Computed values

DFT-HSE06 run on oxygen interstitial near the heterointerface of an amorphous HfO2 film on amorphous Al2O3, 1.5 Å inside a-Al2O3 from interface 1, coordinated by 2 O (q = +2) or by 2 Al and 1 Hf (q = -2) (remark: one site in one model; a metastable level; not converged with the cell's size; this method missed its lab check; includes rebonding) finished: vertical level above valence band of amorphous HfO2 (charge -1 to -2) = 3.42 eV, relaxation energy after the vertical transition (charge -1 to -2) = 2.16 eV, mass-weighted displacement ΔQ between the charge states (-1/-2) = 6.0 amu^½ Å
DFT-HSE06 run on N_O point defect close to the interface of amorphous HfO2 on amorphous SiO2, mixed Hf/Si coordination (1 Hf, 1 Si), 0.7 Å inside a-HfO2 from interface 1 (remark: one site in one model; the glass itself may hold the carrier; not converged with the cell's size; this method missed its lab check; includes rebonding) finished: vertical level above valence band of amorphous HfO2 (charge +2 to +1) = 2.76 eV, relaxation energy after the vertical transition (charge +2 to +1) = 1.79 eV, mass-weighted displacement ΔQ between the charge states (+2/+1) = 7.8 amu^½ Å